Simulation summary

1. ZrTaC₂ (P4/mmm): PBEsol atomic volume 11.7 Å³ per atom
2. SnSiGe8C2 (Cm), +1.6% biaxial strain in the (010) plane: PET-MAD-S 1.6 (machine-learned potential) atomic volume 19.9 Å³ per atom
3. ordered Hf₀.₇₅Ti₀.₂₅Se₂ (C2/m): vdW-DF-cx atomic volume 23.7 Å³ per atom
4. ordered BeTe₀.₇₅Se₀.₂₅ (P4̄3m): revTPSS atomic volume 21.1 Å³ per atom